DFT results

compound & symmetry & theory & unsigned quadrupole coupling constant (QCC) of Cu [MHz] & highest Cu NQR frequency [MHz] & zz component of the Ta electric-field-gradient tensor in its principal axis system [×10²¹ V/m²] & EFG asymmetry parameter η at the Ta site & unsigned quadrupole coupling constant (QCC) of Ta [MHz] & highest Ta NQR frequency [MHz] \\
\hline
BaCuTaS4 & P21/m & r2SCAN+rVV10 & 14.8 & 7.42 & -16.1 & 0.37 & 1235 & 261 \\